Neutral antisite Al on the Ag sublattice (site 3 of 4) in monoclinic Ag8Al3 (#12) (supercell of 33 atoms) was studied in LDA, where its density of states within about 0.4 eV of the Fermi level equals 0.264 states/eV per atom. an orthorhombic Ca2Cu3O5(100) slab (#65) (7.7 Å thick) was studied in r2SCAN, where its surface energy equals 1.20 J/m2. trigonal MnFe (#164) was studied in PET-OMat-S (machine-learned potential), where its volume equals 10.8 Å³/atom. Sb substituting for Te (site 3 of 3) in Pb4SeTe3 (R-3m) (5.56% Sb) was studied in WC, where its calculated widest gap near the Fermi level equals 0.447 eV and its calculated gap between filled and empty levels equals 0.000 eV. Hf substituting for Ti (site 2 of 3) in Ti3VO6 (Pm) (1 in 9) was studied in r2SCAN (remark: doubtful), where its density of states within about 0.4 eV of the Fermi level equals 0.273 states/eV per atom, its spin polarisation near the Fermi level equals -33.24 %, its net spin moment of the cell equals 4.996 μB and its largest spin moment on one atom equals 2.071 μB. Within PBEsol, rhombohedral Zn3Al2Te6 (#146) is found to have a hole mass (harmonic mean over directions) of 0.590 m_e. Within r2SCAN, Ti4CrPd3 (P4/mmm) is found to have a density of states within about 0.4 eV of the Fermi level of 1.089 states/eV per atom. Within r2SCAN, Mg substituting for Cu in Cu2GaAlO4 (P-3m1) (12.5% Mg) is found to have a largest spin moment on one atom of 0.078 μB.